Crystal	Space group	System	Theory	Remark	Interstitial P–vacancy binding energy without zero-point correction (positive = attractive) [eV]	Vacancy trap binding energy for the phosphorus interstitial (attraction positive, r2SCAN ZPVE included) [eV]
RuO2	No. 136	P trapped at a vacancy of Ru, nearest neighbors of P: 6 O	PBEsol on rescaled r²SCAN geometries	not checked against measurements; run without spin, though r2SCAN would give the crystal moments	5.44	5.48